DFT results

With DFT-PBEsol, we obtain for TiAg (space group Cmme) (using the MgTi cell parameters) a density of states within about 0.2 eV of the Fermi energy of 0.861 states/eV per atom, a mean Fermi velocity ⟨vF⟩ of 2.289 10⁵ m/s, an unscreened plasma energy averaged over polarisation directions of 3.972 eV and a product of resistivity and electron mean free path, averaged over directions of 13.02 10⁻¹⁶ Ω m².